DFT results

[r2SCAN+rVV10] SiO2(101) (α-cristobalite, 4.9 single silanols/nm²), reaction O-SiHMe2* + H2O → O-SiMe2(OH)* + H2 (co-reactant's ligand exchange; following O-H* + SiH2Me2 → O-SiHMe2* + H2; the grafted Si is bonded to one O of the surface), periodic cell with a 1.63 nm² cross section: zero-point correction to the barrier height measured from the adsorbed reactants = -0.08 eV, ZPE(TS) − ZPE(separated reactants) = 0.02 eV, zero-point vibrational energy (ZPVE) correction to the adsorption energy prior to reaction = 0.10 eV, zero-point energy correction to the reaction energy (separated reactants to separated products) = -0.11 eV
[r2SCAN+rVV10] slab of GaN(10-10) with one OH adsorbed at each top-layer Ga site and one H at each top-layer N site, etch step *Ga + *OH + HF(g) + NH3(g) → *Ga-F + H2O(g) + NH3(g) (HF turning OH into H2O, with NH3 as the proton's relay), periodic slab with a lateral area of 0.99 nm² (remark: the saddle covers only a later part of the step): zero-point correction to the activation barrier (from the start of the path) = -0.03 eV, change in zero-point energy from the separated reactants to the transition state = 0.20 eV
[r2SCAN+rVV10] Ge(110):H (1 H per top Ge), etch step (*Ge)(*GeH)2Ge(NH2) + HCl(g) → (*Ge)(*GeH)GeCl(NH2) + *GeH2 (HCl breaking the Ge-Ge chain bond), periodic slab with a lateral area of 1.36 nm² (remark: a proton is already shared or passed in the adsorbed state): ΔZPE‡ (relative to the adsorbed state) = -0.15 eV, zero-point contribution to the adsorption energy of the reactant = 0.16 eV
[r2SCAN+rVV10] TiN(111) where the next N layer is entirely NH, reaction N-H* + AlMe2(OiPr) → N-AlMe(OiPr)* + CH4 (first ligand exchange), 0.93 nm² slab cell: ΔZPE‡ (transition state minus adsorbed state) = -0.08 eV, ZPE correction to the apparent activation barrier, measured from the separated reactants = -0.05 eV, ZPE contribution to the adsorption energy of the precursor state before reaction = 0.02 eV, zero-point energy correction to the reaction energy from the separated reactants to the separated products = 0.02 eV
[r2SCAN+rVV10] clean rutile SnO2(110) surface, etch step *SnBr + HBr(g) → *SnBr-Br + H (on 1 O) (HBr splitting its H-Br bond; once the site has reacted with 1 HBr), periodic slab with a lateral area of 1.29 nm² (remark: sensitive to the slab's thickness; the saddle covers only a later part of the step): ΔZPE‡ (relative to the adsorbed state) = -0.03 eV, change in zero-point energy from the separated reactants to the transition state = 0.02 eV
[r2SCAN+rVV10] H-terminated Si(100)-(2×1) (one H per dimer atom), etch step (*Si)2(*SiH)SiBr + Br2(g) → (*Si)2SiBr2 + *SiHBr (Br2 breaking the Si-Si dimer bond), periodic slab with a lateral area of 1.18 nm²: ΔZPE‡ (relative to the adsorbed state) = -0.02 eV, change in zero-point energy from the separated reactants to the transition state = 0.00 eV, zero-point contribution to the adsorption energy of the reactant = 0.01 eV
[r2SCAN+rVV10] clean GaSb(110), etch step (*Sb)2GaF → the surface without it + GaF(g) (GaF leaving; once the site has reacted with 1 HF), lateral cell area of 1.58 nm² (remark: it's only for a move to another site; the saddle may be that of another motion): ZPE(TS) − ZPE(IS) = -0.03 eV
[r2SCAN+rVV10] clean InAs(110) surface, etch step CH3F(g) → CH3 (on 1 As) + F (on 1 In) (CH3F breaking its C-F bond), periodic slab with a lateral area of 1.57 nm²: ΔZPE‡ (relative to the adsorbed state) = -0.04 eV, change in zero-point energy from the separated reactants to the transition state = -0.01 eV, zero-point contribution to the adsorption energy of the reactant = 0.02 eV, ZPE correction to ΔE_rxn (product relative to separated reactants) = -0.02 eV
[r2SCAN+rVV10] (111) surface of palladium carrying 1.0 Br per nm² on the terrace, etch step *PdBr + *Br → PdBr2(g) (the Pd is an adatom, and takes Br from the terrace), lateral cell area of 1.05 nm² (remark: another form of the site takes a further ligand with no barrier; r2SCAN+rVV10's magnetism here may be an artefact; the saddle may be that of another motion): ZPE(TS) − ZPE(IS) = -0.01 eV
[r2SCAN+rVV10] otherwise H-covered InN(0001), reaction C2H5* + H* → C2H6(g) (recombinative desorption) at two neighbouring top atoms (In-C2H5 and In-H), H on three top atoms in four, 1.30 nm² cell: E_ZPE(TS) − E_ZPE(initial state) = -0.07 eV
[r2SCAN+rVV10] β-Si3N4(0001) (NH2: 6.0 nm⁻², NH: 6.0 nm⁻²), etch step (*N)2(*NH)SiH + HF(g) → (*N)2(*NH)SiF + H2(g) (HF replacing H), periodic slab with a lateral area of 1.50 nm²: ΔZPE‡ (relative to the adsorbed state) = -0.05 eV, zero-point contribution to the adsorption energy of the reactant = 0.05 eV
[r2SCAN+rVV10] Si0.5Ge0.5(100)-2×1 with one Cl saturating the dangling bond of each dimer atom, etch step (*Ge)2SiCl2 + HCl(g) → (*Ge)SiCl3 + *GeH (HCl breaking the Si-Ge back bond; once the site has reacted with 1 HCl), attack on the 2.41 Å bond of the Si with pre-reaction bonds to Cl (2.05, 2.07 Å) and Ge (2.40, 2.41 Å), in a cell of 1.22 nm² (remark: includes the strain of a crowded layer; one random arrangement of the alloy; other bonds change too): ΔZPE‡ (relative to the adsorbed state) = -0.07 eV, change in zero-point energy from the separated reactants to the transition state = -0.05 eV
[r2SCAN+rVV10] 4H-SiC(0001) with 1 ML OH (one per top Si), reaction O-H* + AlMe3 → O-AlMe2* + CH4 (first ligand exchange), periodic cell with a 0.98 nm² cross section (remark: on the hexagonally stacked one of this polytype's two terraces): zero-point correction to the barrier height measured from the adsorbed reactants = -0.09 eV, ZPE(TS) − ZPE(separated reactants) = -0.01 eV, zero-point vibrational energy (ZPVE) correction to the adsorption energy prior to reaction = 0.08 eV, zero-point energy correction to the reaction energy (separated reactants to separated products) = 0.07 eV
[r2SCAN+rVV10] GaAs(110) fully covered by OH on the top Ga sites and H on the top As sites, one per site, reaction O-H* + TiCl4 → O-TiCl3* + HCl (first ligand exchange), 1.35 nm² slab cell: ΔZPE‡ (transition state minus adsorbed state) = -0.16 eV, ZPE correction to the apparent activation barrier, measured from the separated reactants = -0.12 eV, ZPE contribution to the adsorption energy of the precursor state before reaction = 0.04 eV, zero-point energy correction to the reaction energy from the separated reactants to the separated products = -0.10 eV
[r2SCAN+rVV10] bare AlSb(110) surface, reaction Si2H6(g) → SiH3* + SiH3* (dissociative adsorption; SiH3 goes to the Sb atom and SiH3 to the Al atom) at two bonded surface atoms (bare Al and bare Sb), 1.61 nm² slab cell: ΔZPE‡ (transition state minus adsorbed state) = -0.04 eV, ZPE correction to the apparent activation barrier, measured from the separated reactants = -0.01 eV, ZPE contribution to the adsorption energy of the precursor state before reaction = 0.03 eV, ZPE(product) − ZPE(separated reactants) = 0.01 eV
[r2SCAN+rVV10] fluorinated monoclinic HfO2(-111) surface at a F coverage of 18.3 nm⁻², ligand transfer F* + Si(CH3)3(NMe2) → NMe2* + SiF(CH3)3, which hands NMe2 to a top Hf atom (originally bonded to 5 F and 3 O), lateral cell area of 1.31 nm² (remark: the starting site has a lower form; the surface is metastable, as it has a lower form): zero-point energy correction to the activation barrier, relative to the adsorbed state = -0.02 eV, zero-point vibrational energy correction to the TS energy, with separated reactants as the zero of energy = -0.02 eV, zero-point energy contribution to the adsorption energy prior to reaction = 0 eV, zero-point energy correction to the reaction energy, from separated reactants to separated products = 0.00 eV
[r2SCAN+rVV10] clean AlN(10-10), reaction Mg(C5H5)2(g) → MgC5H5* + C5H5* (dissociative adsorption; MgC5H5 goes to the Al atom and C5H5 to the N atom) at two top atoms that face each other across a trough (bare Al and bare N), 1.23 nm² cell (remark: crowded by its periodic images; the saddle covers only part of the step): ΔZPE‡ (transition state minus adsorbed state) = -0.04 eV, ZPE correction to the apparent activation barrier, measured from the separated reactants = -0.05 eV
[r2SCAN+rVV10] β-ZrF4(100) with one additional formula unit of ZrF4, ligand transfer F* + SOCl2 → Cl* + SOFCl, which hands Cl to the added Zr atom (originally bonded to 6 F), lateral cell area of 1.54 nm²: zero-point energy correction to the activation barrier, relative to the adsorbed state = -0.04 eV, zero-point vibrational energy correction to the TS energy, with separated reactants as the zero of energy = 0.01 eV, zero-point energy contribution to the adsorption energy prior to reaction = 0.05 eV, zero-point energy correction to the reaction energy, from separated reactants to separated products = 0.01 eV
[r2SCAN+rVV10] hydroxylated h-La2O3(0001) with 10.0 OH/nm², reaction O-TaCl4* + H2O → O-TaCl3(OH)* + HCl (co-reactant's ligand exchange; following O-H* + TaCl5 → O-TaCl4* + HCl; the grafted Ta is bonded to two O of the surface; one surface proton has also moved), 1.20 nm² slab cell (remark: the saddle may be that of another motion): ΔZPE‡ (transition state minus adsorbed state) = -0.14 eV, ZPE correction to the apparent activation barrier, measured from the separated reactants = 0.08 eV
[r2SCAN+rVV10] (110) surface of tantalum carrying 3.3 F per nm² on the terrace, etch step *TaOF + *F → TaOF2(g) (the Ta is an adatom, and takes F from the terrace), lateral cell area of 1.23 nm²: ZPE(TS) − ZPE(IS) = -0.03 eV
[r2SCAN+rVV10] θ-TaN(0001), with a full layer of NH in the places of the next N, reaction N-Ta(NtBu)(NEt2)2* + H → N-Ta(NtBu)(NEt2)* + HNEt2 (ligand's removal by a hydrogen atom; following N-H* + Ta(NtBu)(NEt2)3 → N-Ta(NtBu)(NEt2)2* + HNEt2; the grafted Ta is bonded to one N of the surface), 0.89 nm² cell: ΔZPE‡ (transition state minus adsorbed state) = -0.05 eV
[r2SCAN+rVV10] bare TiO2(101) in the anatase structure, reaction TiCl4 → TiCl3* + Cl* (dissociative adsorption), periodic cell with a 1.16 nm² cross section: zero-point correction to the barrier height measured from the adsorbed reactants = -0.03 eV, ZPE(TS) − ZPE(separated reactants) = 0.01 eV, zero-point vibrational energy (ZPVE) correction to the adsorption energy prior to reaction = 0.03 eV, ZPVE correction to the reaction energy from separated reactants to the product = 0.03 eV
[r2SCAN+rVV10] otherwise H-passivated Ge(001)-2×1 surface, reaction Ge2H6(g) → GeH3* + GeH3* (dissociative adsorption; GeH3 goes to the Ge atom and GeH3 to the Ga atom) at the two atoms of one dimer (bare Ge and bare Ga), 2.56 nm² slab cell: ΔZPE‡ (transition state minus adsorbed state) = -0.08 eV, ZPE correction to the apparent activation barrier, measured from the separated reactants = -0.06 eV, ZPE contribution to the adsorption energy of the precursor state before reaction = 0.02 eV, ZPE(product) − ZPE(separated reactants) = -0.02 eV
[r2SCAN+rVV10] RuAl(110) with a terrace F coverage of 1.0 nm⁻², etch step *RuF2 + *F → RuF3(g) (the Ru is an adatom, and takes F from the terrace), lateral cell area of 1.00 nm² (remark: r2SCAN+rVV10's magnetism here may be an artefact): ZPE(TS) − ZPE(IS) = -0.02 eV
[r2SCAN+rVV10] bare zinc-blende ZnS(110), etch step CH3F(g) → CH3 (on 1 S) + F (on 1 Zn) (CH3F breaking its C-F bond), lateral cell area of 1.22 nm²: zero-point energy correction to the activation barrier, relative to the adsorbed state = -0.03 eV, zero-point vibrational energy correction to the TS energy, with separated reactants as the zero of energy = 0.01 eV, zero-point energy contribution to the adsorption energy prior to reaction = 0.04 eV, ZPVE correction to ΔE_rxn (product relative to separated reactants) = 0.01 eV
[r2SCAN+rVV10] adsorbate-free monoclinic ZrO2(-111), reaction TiCl3* → TiCl2* + Cl* (further dissociation; following TiCl4 → TiCl3* + Cl*; the grafted Ti is bonded to two O of the surface), 1.33 nm² slab cell: E_ZPE(TS) − E_ZPE(initial state) = -0.01 eV, change in zero-point energy on reaction = 0.00 eV
[r2SCAN+rVV10] hydroxylated α-Al2O3(0001), with 15.3 bridging OH per nm², reaction O-H* + Sn(OMe)4 → O-Sn(OMe)3* + MeOH (first ligand exchange), 1.37 nm² cell: zero-point correction to the barrier height measured from the adsorbed reactants = -0.11 eV, ZPE(TS) − ZPE(separated reactants) = -0.11 eV, zero-point vibrational energy (ZPVE) correction to the adsorption energy prior to reaction = 0.00 eV, zero-point energy correction to the reaction energy (separated reactants to separated products) = -0.02 eV
[r2SCAN+rVV10] fluorinated cubic bixbyite Y2O3(111) with F density 9.3 nm⁻², etch step *YF3 + *O + HF(g) + HF(g) → *YF3-F + *O-H + HF(g) (HF splitting its H-F bond over YF3 and O, with a second HF as the proton's relay), periodic slab with a lateral area of 1.94 nm² (remark: the surface has many forms, and lower ones may exist): ΔZPE‡ (relative to the adsorbed state) = -0.01 eV, change in zero-point energy from the separated reactants to the transition state = 0.16 eV, zero-point correction ΔE_ZPE to the adsorption energy of the co-adsorbed reactant pair = 0.17 eV, zero-point energy correction to the reaction energy from separated reactants to separated products = 0.09 eV